First-principles data

(1 1 0) Heusler NbNi2Ga surface, film thickness 8.4 Å by LDA => work function 4.6 eV
(0 1 0) Nb2TiC3 surface (C2/m, #12), film thickness 9.3 Å by r²SCAN => work function 3.7 eV
Rb4SSe (P4/mmm), neutral S-on-Se antisite, 48-atom cell by GGA-PBEsol => calculated widest gap near the Fermi level 1.879 eV, calculated gap between filled and empty levels 1.879 eV
Li2TiO3 (C2/c), (010) surface, 8.6 Å film by PET-OMat-S+D3(BJ) (machine-learned potential) => surface energy 2.5 J/m2
Ti2Sn, film, in (10-10) orientation,, thickness ≈ 8 Å, Ga substituted for the outermost Sn by GGA-PBEsol => net magnetic moment 0.1 μB/atom
Pb7STe6 (P-1, #2) by r²SCAN => lattice constant a 4.568 Å, lattice constant b 7.907 Å, lattice constant c 13.67 Å
ScIrO4 (P2_1/c, #14) by SevenNet-0 (machine-learned potential) (remark: without LO-TO splitting) => highest zone-center phonon frequency 627 cm-1
γ-TiAl (P4/mmm), Fe substituting for Al, 6.25% Fe by PBEsol+DMFT => largest lasting moment of a d shell in the paramagnet 0.535 μB, largest instantaneous moment of a d shell 1.899 μB